Simulation summary

| formula | theory | ETS − EIS, with the adsorbed reactant as initial state [eV] |
|---|---|---|
| splitting of chemisorbed AlCl4 into adsorbed AlCl3 and a chlorine adatom on Al-terminated RuAl(100) | RPBE//rev-vdW-DF2 | 0.16 |